Simulation summary

Q: What does PBEsol ΔSCF on r2SCAN+rVV10 geometries give for a surface Zr atom (bonded to 6 O and H; 1.6 Å below the adsorbate-free surface's top heavy atom; one of 2 alike) beside intact adsorbed SiH4 on hydroxylated monoclinic ZrO2(-111), with 4.5 bridging OH per nm² (coverage 0.75 per nm²) (remark: its lab check passed, but had no case like this; a bond of the surface opens; less sure for a transition metal in a compound)?
A: The Zr 3d5/2 chemical shift referenced to the substrate's own Zr 3d5/2 line is -0.05 eV.